Simulation summary

## Cs2AgTlCl2F4 in #139
r2SCAN meta-GGA results
remark: doubtful: the cell and its end members may not have kept one structure
enthalpy of mixing ΔH_mix from the Fm-3m end members Cs2AgTlF6 and Cs2AgTlCl6: 53.22 meV/atom

## Cs2AgTlCl4F2 in #139
r2SCAN meta-GGA results
remark: doubtful: the cell and its end members may not have kept one structure
enthalpy of mixing ΔH_mix from the Fm-3m end members Cs2AgTlF6 and Cs2AgTlCl6: 29.09 meV/atom